crystal	symmetry	case	method	remark	result
the reaction H2* → 2 H* on Ir(211) precovered with 2.2 (Cp) per nm²	-	1.82 nm² cell	r2SCAN+rVV10//rev-vdW-DF2	the same calculation in rev-vdW-DF2 missed its lab check on clean surfaces' barriers; it may split as it lands; the saddle is mainly another motion than the bond's breaking	ETS − EIS, with the adsorbed reactant as initial state 0.06 eV
TiC	Fm-3m	interstitial Cl, Cl takes a site of C and pushes that atom out, under 1 bar of Cl2, if no compound forms	r2SCAN+rVV10 on rescaled r2SCAN geometries	not checked against measurements; the lowest interstitial has a host atom off its site, which may take a high barrier to reach	log10 of the chlorine solubility (atoms per host atom) at 100 °C -52.8; log10 of the chlorine solubility (atoms per host atom) at 400 °C -30.9; log10 of the chlorine solubility (atoms per host atom) at 800 °C -20.6
HfSiO4	I41/amd	Y on Hf's site, charge 0, spin 1/2, about C1 symmetry, nucleus: O with 1 Si at 1.60 Å, 1 Hf at 2.14 Å and 1 Y at 2.36 Å, 2.45 Å from the atom with the most spin	PBEsol on HSE06 geometries	the defect's images may have set the spin's place	¹⁷O Fermi contact term -1.95 MHz; ¹⁷O dipolar hyperfine coupling T (A∥ = a_iso + 2T) -13.2 MHz; ¹⁷O CQ 3.37 MHz; spin-up minus spin-down electron count in the atom's Voronoi cell 0.081 electrons
heavily doped InAs (F-43m) with 1.56% substitution of As by Sb ([Sb] = 2.8×10²⁰ cm⁻³)	-	neutral dopants in a periodic supercell, lattice constants fixed at the undoped r2SCAN+rVV10 values, without SOC	TASK on r2SCAN geometries	the same calculation in HSE06 missed its lab check	theoretical doping-induced band gap change between the host-like band edges 0.000 eV
Si dangling bond back-bonded to two C and one O near the SiO2/3C-SiC(001) interface	-	0.8 Å into the 3C-SiC from interface 1, total charge 0, reaction: Si• + HF → Si-F + H	DFT (r2SCAN)	one path at one site in one model; not checked against measurements	energy of the separated products relative to the separated reactants 0.38 eV
the aqueous oxidation of the Si-H bond of Si(OSiH3)(SiH3)2-H (a cluster model of silicon's native oxide) by peracetic acid with HF	-	3 further explicit waters, etchant at 1 mol/L, its parts already together, multistep oxidation	PBE0-D3(BJ)/SMD//B3LYP-D4	this method missed its lab check; the change with temperature is unreliable	log₁₀(k_TST/s⁻¹) per bond (80 °C, [preassociated etchant] = 1 M) -2.7
H2O adsorbed on a (110) molybdenum surface already carrying 2.3 acetylacetonate groups per square nanometer	-	1.75 nm² cell, acac: acetylacetonate	rev-vdW-DF2	the layer has a lower arrangement that the search missed	d(O_ads–Mo_surf), shortest 2.32 angstrom; longest O-H bond length in the adsorbate 1.01 angstrom
amorphous Ga-Zn-O with Ga:Zn = 2:1	-	O atom (bonded to 2 Ga and 1 Zn; 3.19 Å from the defect) at an O vacancy holding one H (charge +1; as H on metal; the missing O was bonded to 2 Ga and 1 Zn; nearest metals Ga at 1.9 Å, Zn at 2.0 Å, Ga at 2.5 Å, Ga at 2.5 Å and Zn at 3.5 Å)	DFT (r2SCAN)	such values missed their lab check; a learned potential made the glass; includes a lasting rearrangement of the glass	¹⁷O quadrupole coupling C_Q (eQV_zz/h) 4.27 MHz; quadrupolar asymmetry 0.43
amorphous phase of In-Ga-Zn-O with 10:1:1 cation stoichiometry	-	O atom (bonded to 2 In and 1 Ga; 3.05 Å from the defect) at an O vacancy (charge 0; the missing O was bonded to 2 Ga and 1 Zn; nearest metals Ga at 1.5 Å, Ga at 1.7 Å, Zn at 2.1 Å, Ga at 3.2 Å and In at 3.5 Å)	LAK on r2SCAN geometries	such values missed their lab check; a learned potential made the glass; it may ionize in a larger cell	¹⁷O quadrupole coupling C_Q (eQV_zz/h) 3.74 MHz
uncovered (111) face of platinum	-	surface Pt atom (bonded to 9 Pt, and to N of the adsorbate; 0.2 Å above the adsorbate-free surface's top heavy atom) beside reacted SiMe3(NHSiMe3) (split into C5H16NSi2 (on Pt) and CH3 (on Pt)), 0.94 nm⁻² coverage	PBEsol ΔSCF on r2SCAN+rVV10 geometries	its lab check passed, but had no case like this; other products may be lower	Pt 4f7/2 core-level binding energy relative to EF (calibrated against one experimental peak) 71.19 eV; binding energy offset of the platinum 4f7/2 photoemission peak from the substrate's own peak 0.13 eV
gas-phase reaction HfCpCl3 + Si(OH)(OSiH3)3 → Hf(OH)Cl3 + Si(OSiH3)3(cyclo[CHCHCHCHCH])	-	second reactant: a molecular model of a lone silanol; surface modeled: silica	transition-state theory with Eckart tunneling on ωB97M-V//ωB97X-D3(BJ)	not checked against measurements; another of the model's groups binds in the highest saddle, which may lie too low	log10 P_rxn (per collision, T = 100 °C, high-pressure limit) -25.1; log10 P_rxn (per collision, T = 200 °C, high-pressure limit) -21.8; log10 P_rxn (per collision, T = 300 °C, high-pressure limit) -19.6; log10 P_rxn (per collision, T = 400 °C, high-pressure limit) -18.0
amorphous phase of In-Ga-Zn-O with 2:3:1 cation stoichiometry	-	O atom (neighbours Ga at 1.88 Å (which has 5 O), Ga at 1.89 Å (4 O), Zn at 2.10 Å (4 O), Zn at 2.12 Å (6 O)), defect-free, melt-quenched sample 1, broadened by 1 eV, energy scale aligned to the experimental peak of ZnO	r2SCAN with half a core hole	not checked against measurements; a learned potential made the glass	O K-edge absorption cross section at the 1st of 4 peaks 0.96 Mb; peak absorption cross section at the oxygen K edge (2nd peak out of 4) 0.92 Mb; O K-edge XANES intensity at the top of peak 3 of 4 (as a cross section) 1.18 Mb; cross section at the 4th of 4 maxima in the O K-edge XANES 0.51 Mb
β-Si3N4(0001) with 6.0 NH2 and 6.0 NH per nm²	-	etch step (*N)2TiF2 + HF(g) + H2O(g) → (*N)TiF3 + *NH + H2O(g) (HF breaking the Ti-N back bond, with H2O as the proton's relay; once the site has reacted with 1 HF; Ti in place of the reacting Si atom; the site also has a dative bond to *NH2), 1.50 nm² cell	transition-state theory on HSE06-D3(BJ)//r2SCAN+rVV10	r2SCAN+rVV10 missed its lab check on barriers	log10 of the surface reaction rate constant in s⁻¹ at 25 °C, from the adsorbed state -2.7; log10 of the surface reaction rate constant in s⁻¹ at 250 °C, from the adsorbed state 3.4; log10 of the surface reaction rate constant in s⁻¹ at 600 °C, from the adsorbed state 6.6
pristine m-HfO2(-111) surface	-	band of the symmetric Si-Cl stretch of Cl bonded to Si (mixed with the Si-Cl stretch of Cl bonded to Hf and Si; one mode per cell) at the reacting site after the step SiCl4 → SiCl3* + Cl*, 1.3 nm² surface cell	rev-vdW-DF2	the product may have lower forms	mean bond length ⟨r⟩ of the stretching bonds 2.038 angstrom
am-Ga2O3	-	Ga atom (neighbours O at 1.85, 1.87, 1.89 and 2.06 Å; nearest metal Ga at 2.61 Å; 5.06 Å from the defect) at an O vacancy holding one H (charge 0; as H on metal; the missing O was bonded to 3 Ga; nearest metals Ga at 1.5 Å, Ga at 2.0 Å, Ga at 3.0 Å, Ga at 3.2 Å and Ga at 3.3 Å)	DFT (r2SCAN)	a learned potential made the glass; this form is never the stable one in HSE06	spin-up minus spin-down s-electron count in the atomic PAW sphere 0.054 electrons; α minus β p-electron population in the atom's PAW sphere 0.048 electrons; spin-up minus spin-down d occupation in the atom's PAW sphere 0.014 electrons
(2×1) Ge(100) with one hydrogen atom chemisorbed on each atom of the surface dimers	-	etch step (*Ge)2(*GeH)Ge(OH) + H2O(g) + H2O(g) → (*Ge)(*GeH)Ge(OH)2 + *GeH + H2O(g) (H2O breaking the Ge-Ge back bond, with a second H2O as the proton's relay), cell area 1.28 nm²	HSE06-D3(BJ)//r2SCAN+rVV10	its k-points omit Γ, so the gap may be too wide	theoretical initial thin-slab band gap including surface states 1.75 eV; E_HOMO − E_vac of the slab before reaction -5.12 eV; energy of the lowest unoccupied state of the initial slab, referenced to vacuum -3.37 eV; theoretical transition-state bandgap of the thin slab with surface states 1.63 eV; theoretical Eg (thin slab with surface states, after the step, any gaseous product desorbed) 1.75 eV; vacuum-referenced energy of the slab's highest occupied state after reaction and desorption of any volatile product -5.26 eV